Computed values

crystal; space group; theory; E_f [eV/atom]
Cu2B2S3Se; Pc, No. 7; DFT-r2SCAN; -0.38